Ca4Au (Pm-3m) by DFT (r2SCAN) (remark: without LO-TO splitting) -> top optical phonon 215 cm⁻¹
Mo2CoB2 (Immm), +1% (001) biaxial strain by PET-OMAD-S (machine-learned potential) (remark: without LO-TO splitting) -> top optical phonon 597 cm⁻¹